First-principles data

1. Al$_2$GaB$_2$P$_5$ (Cm, no. 8): r2SCAN+rVV10 E$_{form}$ -0.4 eV atom⁻¹
2. Al$_5$Sb$_3$As$_2$ (Cm, no. 8): HSE06 hybrid DFT lowest Γ-point phonon frequency excluding acoustic modes (imaginary reported as negative) 64.17 cm⁻¹
3. Mg2Ta2O7 (C2/m): r2SCAN meta-GGA average Mg-site bond length (6 nearest neighbors) 2.152 angstrom
4. In3GaP3As (Pm), -2.25% biaxial strain in the (001) plane: DFT (PBEsol) ΔE vs. the undeformed cell 10.41 meV per atom, mean in-plane normal stress in the tension-positive convention -3.042 GPa
5. MgCd$_2$Be$_2$Te$_5$ (I$\bar{4}$m2, no. 119): DFT (PBEsol) (remark: without LO-TO splitting) highest phonon wavenumber at q = 0 (without LO–TO splitting) 460 cm⁻¹
6. AgPdAl$_2$ (Fm$\bar{3}$m, no. 225): DFT (PBEsol) B$_0$ 143 GPa
7. MgLa$_2$HfO$_6$ (R3, no. 146): MACE-MPA-0 (machine-learned potential) (remark: without LO-TO splitting) highest phonon wavenumber at q = 0 (without LO–TO splitting) 679 cm⁻¹
8. Ti2CN (I41/amd): r2SCAN meta-GGA average DOS within approximately ±0.2 eV of the Fermi level 0.304 states/eV per atom
9. TiCuZnIn (F-43m): HSE06 hybrid DFT average band velocity magnitude at E$_F$ 4.174 10⁵ m/s, G$_H$ 36.32 GPa, E$_{Hill}$ 98.14 GPa, stiffness matrix element C11 137.1 GPa, stiffness matrix element C12 96.22 GPa, stiffness matrix element C44 53.32 GPa
10. Hf$_4$C$_3$N (P4/mmm, no. 123): r2SCAN meta-GGA 300 K lattice-scattering resistivity in the basal plane 12.65 μΩ cm, phonon contribution to the c-axis resistivity at 300 K 19.00 μΩ cm, electron-phonon coupling parameter 0.336, electron MFP at 300 K 13.67 nm
11. BaEu$_5$Ca$_2$Mg$_4$ (I4/mmm, no. 139): MACE-MPA-0 (machine-learned potential) Debye temperature from elastic constants 162.4 K
12. Sr$_4$Ti$_3$O$_{10}$ (I4/mmm, no. 139), -0.5% isotropic strain within the (001) plane: LC-ωPBE+SOC theoretical E$_g$ (direct) 8.860 eV